Q: What does r²SCAN+U give for graftonite-type iron(II) orthophosphate?
A: The B/G is 2.51, the longitudinal wave speed cL is 5.89 km/s, the shear sound velocity is 3.01 km/s, the Debye velocity is 3.37 km/s, the Debye characteristic temperature is 443 K and the theoretical minimum κL is 1.3 W/m·K.

Task: estimate the r2SCAN result for CaMg6ZnO8 (calcium magnesium zinc oxide) in P4/mmm, #123.
Answer: B/G 1.40, longitudinal wave speed cL 8.88 km/s, shear sound velocity 5.37 km/s, Debye velocity 5.94 km/s, Debye characteristic temperature 820 K and theoretical minimum κL 2.4 W/m·K

Task: estimate the r²SCAN+rVV10 result for Ga2SbSe4 in P4/nnc, #126.
Answer: B/G 1.23, longitudinal wave speed cL 3.28 km/s, shear sound velocity 2.05 km/s, Debye velocity 2.26 km/s, Debye characteristic temperature 226 K and theoretical minimum κL 0.46 W/m·K

Task: estimate the r2SCAN result for the Sr-Sc-Sn compound Sr3ScSn12 in P4/mmm, #123 (remark: metallic, and in good metals electrons carry most of the heat).
Answer: B/G 2.02, longitudinal wave speed cL 3.49 km/s, shear sound velocity 1.91 km/s, Debye velocity 2.13 km/s, Debye characteristic temperature 210 K and theoretical minimum κL 0.45 W/m·K